First-principles data

Task: estimate the DFT-PBEsol result for Al2 As1 Ga2 In2 Sb5 [Cm] (dopants close together).
Answer: minimum distance between the two arsenic atoms 4.166 Å

Q: What does r2SCAN+D4 give for the (112̄0) face of Cd2 Cl1 P1 [R3m] (4.3 Å thin film)?
A: The γ_surf is 0.3 J/m².